DFT results

Formula & System & Theory & Remark & Result \\
\hline
gaseous BH(OMe)2 & name: dimethoxyborane & binary-encounter-Bethe (BEB) theory on Hartree-Fock orbitals with an ωB97M-V threshold & not checked against measurements & electron-impact TICS at 100 eV 10.1 Å²; electron-impact TICS at 200 eV 8.42 Å²; electron-impact TICS at 500 eV 5.12 Å²; electron-impact TICS at 1000 eV 3.14 Å² \\
a single Mo adatom on monolayer MoTe2 & unreacted with the surface & HSE06+D3(BJ)//r2SCAN+rVV10 & the same calculation in r2SCAN+rVV10 missed its lab check; an atom lies within the surface & −E$_{ads}$, relative to the free atom (positive for stable adsorption) 3.84 eV \\